First-principles data

otherwise H-covered Si(001)-2×1, band of the bend of GeH bonded to Ge and two Si (4 modes per cell) at the reacting site after the step Cl* + H* → HCl(g) (with one atom from each of two neighbouring top atoms that aren't dimerised (GeH-Cl and GeH-H); each site atom also has an outer H), 2.4 nm² cell by r2SCAN+rVV10 (remark: the product may have lower forms) → harmonic wavenumber (intensity-weighted mean) 569 cm-1, harmonic wavenumber with D in place of H 406 cm-1
OH-terminated α-cristobalite SiO2(101) with 4.9 single Si-OH groups per nm², band of the Hf-Cl stretch of Cl bonded to Hf (one mode per cell) at the reacting site after the step O-HfCl3* + NH3 → O-HfCl2(NH2)* + HCl (earlier: HfCl4 binds at O-H and loses Cl as HCl), 1.6 nm² per periodic cell by rev-vdW-DF2 (remark: such values missed their lab check in r2SCAN+rVV10; the product may have lower forms; less sure, as it couples to atoms that were held) → harmonic wavenumber 361 cm-1